Simulation summary

Crystal; Space group; Method; Refractive index along the b axis at 589 nm; n (λ = 589 nm, E at 36° to a); n (λ = 589 nm, E at 12° to c)
Br₄CsMnTl; P2₁/m; r2SCAN+U+rVV10 shifted to the HSE06 gap; 1.91; 1.95; 1.98